Simulation summary

One CH4 molecule in amorphous SiBCN network in which 8% of the atoms are hydrogen (simulation cell Si₂₈B₂₄N₅₄C₈H₁₀) (energetically preferred site in one glass model, centered 2.84 Å from the nearest atom of the unperturbed network, closest approach H–H at 2.43 Å, guest at rest) was studied in r²SCAN+rVV10 (remark: the glass is a bond-switching model; for the intact gas, which may also react with the glass), where its Bader charge q_mol of the molecule equals -0.01 e, its largest bond distance within the molecule equals 1.095 Å, its maximum host-atom displacement equals 0.03 Å and its glass strain energy equals 0.00 eV.

aqueous-phase Si–N bond scission via acidic hydrolysis with H₃O⁺ at the Si(NH₂)₂-NH site of a Si(NH₂)₂NH(SiH₂NH)₂ ring cluster representing silicon nitride (3 extra explicit H2O, [etchant] = 1 M, associative alternative to the lowest pathway found) was studied in ωB97M-V/C-PCM//B3LYP-D4 (remark: this method missed its lab check; ωB97M-V's Si-N barriers are far below those from measured etch rates), where its ΔG‡(25 °C, largest rise from reactants or any earlier minimum) equals 39.6 kJ mol⁻¹.

Within HISS, incorporated water (one molecule, as H2O or two hydroxyls) in low-density InGaZnO₄ glass (ρ = 4.75 g·cm⁻³) (at a site beside a void where it rests at charge 0 as two hydroxyls, with O bonded to Ga at 1.89 Å, Ga at 2.19 Å, and O bonded to Zn at 1.88 Å, In at 2.20 Å, Fermi level at the conduction band minimum, against water vapour) (remark: a learned potential made the glass; not checked against measurements, and a related check on crystals missed; without dispersion; one site in one model; includes a lasting rearrangement of the glass) is found to have a charged-state formation energy (q = 0) of -1.43 eV.

Within scalar-relativistic PBE0, a neutral Nb atom interacting with a neutral La atom in vacuum (zero of energy at infinitely separated atoms, lowest electronic state obtained) (remark: not checked against measurements) is found to have an interatomic potential energy U(r) at r = 1.4 Å of 44.23 eV, an interatomic potential energy U(r) at r = 1.5 Å of 26.69 eV, an interatomic potential energy U(r) at r = 1.6 Å of 15.22 eV, an interatomic potential energy U(r) at r = 1.8 Å of 3.008 eV, an interatomic potential energy U(r) at r = 2 Å of -1.493 eV and an interatomic potential energy U(r) at r = 2.2 Å of -2.727 eV.

Within r²SCAN+rVV10, TiN(100), initially unterminated, after 2.8 N/nm² were exchanged for 3 F each (in-plane supercell area: 0.71 nm2) (remark: a rebuilt layer, which a real surface needn't reach) is found to have a Q_Bader (mean, before modification) of surface Ti that ends up bonded to 1 added F of 1.82 e, a final-state mean Bader charge of surface titanium bonded to 1 added F of 1.83 e, an avg. Ti-N back bond length, surface before modification, intact bonds, surface Ti with 1 added F of 2.098 Å and a final mean length of surviving Ti–N back bonds at surface Ti coordinated by 1 added F of 2.072 Å.

Within ωB97X-D3(BJ), the gas-phase ligand-exchange reaction SiCl(CH₃)₃ + Zn(C₂H₅)₂ → SiCl(CH₂CH₃)(CH₃)₂ + Zn(C₂H₅)(CH₃) is found to have a Si–C interatomic distance for the bond that reacts in the first reactant of 1.86 Å, a Mayer bond order in reactant 1 of the Si–C bond involved in the reaction of 1.15, a Si Hirshfeld charge (first reactant) of 0.39 e, a bond distance d(Zn–C) (reactant 2, reacting bond) of 1.96 Å, a Mayer bond index for the Zn-C bond that reacts in the second reactant of 0.97 and a Zn Hirshfeld charge (reactant 2) of 0.48 e.

tellurium-doped HfO₂ in the polar Pca2_1 phase, Te on 12.5% of cation sites (unstressed, disorder represented by a single Hf₂₈Te₄O₆₄ quasirandom cell) was studied in DFT-PBEsol (remark: not checked against measurements), where its VRH bulk modulus equals 204 GPa and its G_VRH equals 103 GPa.

wurtzite-structure AlN containing 4.17 at.% lithium and 8.33 at.% titanium relative to total cations (unstressed, disorder represented by a single Al₄₂Ti₄Li₂N₄₈ quasirandom cell) was studied in DFT (r2SCAN) (remark: the same calculation in r2SCAN+rVV10 missed its lab check), where its ordinary component of the high-frequency dielectric tensor, E ⊥ c equals 4.55 and its ε_∞ parallel to c equals 4.81.

CH3C adsorbed on Mo/Si-terminated tetragonal MoSi2(110) was studied in rev-vdW-DF2 (remark: this method missed its lab check), where its formation energy (reference species: CH₄(g), H₂(g)) equals 0.94 eV.

Within RPBE ΔSCF on r²SCAN+rVV10 geometries, a surface Rh atom (bonded to 9 Rh, and to Cl of the adsorbate; 0.1 Å above the adsorbate-free surface's top heavy atom; one of 4 alike) beside intact adsorbed NbCl5 on bare Rh(111) (coverage 1.01 per nm²) (remark: its lab check passed, but had no case like this; at best metastable, as a reacted form is lower) is found to have a Rh 3d5/2 core-level binding energy (CLBE, Fermi-level reference, aligned to one measured peak) of 306.86 eV and a Rh 3d5/2 chemical shift referenced to the substrate's own Rh 3d5/2 line of -0.36 eV.

Within rev-vdW-DF2, the cyclo[CCHCHCHCHCH] surface species on nickel (111) (remark: this method missed its lab check) is found to have a formation energy (reference species: CH₄(g), H₂(g)) of 5.86 eV.

the gas-phase dissociative ionization e⁻ + Ru(EtCp)Me → RuMe + EtCp⁺ + 2 e⁻ was studied in ωB97M-V//ωB97X-D3(BJ) (remark: not checked against measurements; a ground state's spin is unsure), where its minimum energy thermochemically required for the reaction at 0 K equals 11.82 eV.

the gas-phase dissociative electron attachment e⁻ + RuClBr3 → RuClBr2⁻ + Br was studied in PBE0-D3(BJ)//ωB97X-D3(BJ) (remark: not checked against measurements), where its minimum energy thermochemically required for the reaction at 0 K equals -1.60 eV.

An In atom (neighbours O at 2.06, 2.08, 2.15, 2.31 and 2.35 Å; nearest metal Zn at 2.94 Å; 5.23 Å from the defect) at an O vacancy (charge +1; the missing O was bonded to 2 In and 3 Zn; nearest metals Zn at 1.9 Å, In at 2.2 Å, Zn at 2.4 Å, Zn at 2.6 Å and In at 2.6 Å) in amorphous In-Zn-O with In:Zn = 1:1 was studied in HSE06 on r²SCAN geometries (remark: not checked against measurements; a learned potential made the glass; it may ionize in a larger cell; this method's Ga and In couplings were 30 to 70% too small in two measured radicals; the isotropic part lacks core polarization; this form is never the stable one in HSE06), where its ¹¹⁵In Fermi contact hyperfine coupling equals 71.4 MHz, its ¹¹⁵In HFCC (smallest-magnitude principal component) equals 70.3 MHz, its intermediate-magnitude principal value of the ¹¹⁵In hyperfine tensor equals 70.7 MHz and its ¹¹⁵In hyperfine interaction along the principal axis of strongest coupling equals 73.3 MHz.

The reaction Ru(cymene)(chd) → Ru(cymene)* + chd* (Ru(cymene)(chd) = (1,3-cyclohexadiene)(p-cymene)ruthenium) at a full inhibitor layer of bis(dimethylamino)dimethylsilane (bound by SiMe2(NMe2)2 → SiC6H17N2* + ½ H2; 1.9 per nm²) on clean Ru(0001) (1.57 nm² surface unit cell, gas-phase pressure of 10 Pa) was studied in transition-state theory on r²SCAN+rVV10 (remark: not checked against measurements; from a constrained structure, not a true saddle; the final products' energy is unknown; the inhibitors move aside, over an unknown barrier; the top may be a constrained point on the way into the layer; with estimated vibrations), where its lg(r_net / s⁻¹) per site, competing pathways excluded, T = 150 °C equals -43.9, its lg(r_net / s⁻¹) per site, competing pathways excluded, T = 250 °C equals -36.1 and its lg(r_net / s⁻¹) per site, competing pathways excluded, T = 350 °C equals -30.7.

amorphous Ta₄₀W₃₅Si₂₅ (spin-unpolarized) was studied in PBEsol on rescaled r²SCAN cells (remark: not checked against measurements; a learned potential made the glass), where its volumetric mass density equals 14.89 g/cm³.

The reaction O-H* + Ru(chd)(CO)3 → O-Ru(CO)3(chd·H)* (Ru(chd)(CO)3 = tricarbonyl(1,3-cyclohexadiene)ruthenium) on native oxide of molybdenum, modeled as amorphous MoO₃ with 4.1 OH per nm² (1.46 nm² surface unit cell, gas-phase pressure of 10 Pa) was studied in transition-state theory on HSE06-D3(BJ)//r²SCAN+rVV10 (remark: r2SCAN+rVV10 missed its lab check on sticking probabilities; an electron probably moves on adsorption; one patch of a glass that a learned potential made; with estimated vibrations), where its Arrhenius activation energy of the reaction from the adsorbed state at 250 °C equals 0.64 eV, its base-10 logarithm of the unimolecular rate constant from the adsorbed state in s⁻¹ at 250 °C equals 6.4 and its log10(r_fwd / s⁻¹) per site at 250 °C, reverse reaction neglected equals -0.1.

Within PBE0-D3(BJ)//ωB97X-D3(BJ), gaseous ZrMeF2 (name: difluoro(methyl)zirconium) (remark: not checked against measurements) is found to have a vertical IP of 7.60 eV, an adiabatic ionization energy (AIE) of 7.25 eV, an EA_v of 0.64 eV, an adiabatic electron affinity EA_ad of 0.69 eV and a negative-ion vertical detachment energy of 0.75 eV.

Within RPBE//rev-vdW-DF2, Mo((CH3)3CN)2 adsorbed on Mo(110) (remark: the same calculation in rev-vdW-DF2 missed its lab check; a ligand is bound by another atom than usual) is found to have a ΔE_f [Mo(s), CH₄(g), NH₃(g), H₂(g) reference] of 6.87 eV.

Within r²SCAN+rVV10, bare Cu(111) with adsorbed Cr(acac)3 (associative (non-dissociative) adsorption at 0.67 nm⁻²) (remark: this method missed its lab check; partly dissociated, with a bond stretched by over 18%) is found to have an E_ads (negative for stable adsorption) of -1.22 eV.

Within PBE0-D3(BJ)//ωB97X-D3(BJ), the capture of a free electron by vapor-phase Mo(CO)(PH₃) with dissociation to Mo(PH₃)⁻ + CO (remark: not checked against measurements; a ground state's spin is unsure; the neutral has a lower form) is found to have a minimum energy thermochemically required for the reaction at 0 K of 1.28 eV.

The reaction [C5H13O2Si]* + Ru(tmm)(CO)3 → [C5H13O2Si]Ru(tmm)(CO)2* + CO (Ru(tmm)(CO)3 = tricarbonyl(trimethylenemethane)ruthenium) at a full inhibitor layer of trimethoxy(propyl)silane (bound by Si(nPr)(OMe)3 + H* → SiC5H13O2* + CH4O; 2.8 per nm²), less one molecule per cell, on OH-terminated amorphous SiO₂ (4.1 OH nm⁻²) (1.45 nm² surface unit cell, gas-phase pressure of 10 Pa) was studied in transition-state theory on optB88-vdW//r²SCAN+rVV10 (remark: not checked against measurements; an unconfirmed saddle; one patch of a glass that a learned potential made; the slab has a lower form; with estimated vibrations), where its base-10 logarithm of the unimolecular rate constant from the adsorbed state in s⁻¹ at 250 °C equals -7.7.

the gas-phase ion-pair formation e⁻ + GaMeI → GaI⁺ + CH3⁻ + e⁻ was studied in B2GP-PLYP-D3(BJ)//ωB97X-D3(BJ) (remark: not checked against measurements), where its minimum energy thermochemically required for the reaction at 0 K equals 9.96 eV.

Within RPBE, cubic Ge (space group Fd-3m) (uniaxial strain ⊥ (100), zero transverse strain) is found to have a σ_true at 18% tensile strain of 11.7 GPa, a σ_true at 21% tensile strain of 12.6 GPa, a σ_true at 24% tensile strain of 13.3 GPa, a σ_true at 27% tensile strain of 13.7 GPa, a σ_true at 30% tensile strain of 13.7 GPa and a σ_true at 33% tensile strain of 13.8 GPa.